| formula | space group | method | ΔE_f [eV atom⁻¹] |
|---|---|---|---|
| MgO5Zn4 | No. 4 | r2SCAN+rVV10 | -1.92 |
| NiPt3W2 | No. 8 | r2SCAN | -0.28 |